r2SCAN+rVV10 gives a free-standing ZrO₂ slab (parent phase: monoclinic P21/c, orientation: (111), cation layers: 5) (at +1.5% biaxial strain, bare) (remark: this method missed its lab check) a cation layer 1–2 spacing change vs. bulk (layer 1 at surface, avg. of both sides) of -0.4 % and a cation layer 2–3 spacing change vs. bulk (layer 1 at surface, avg. of both sides) of 0.1 %.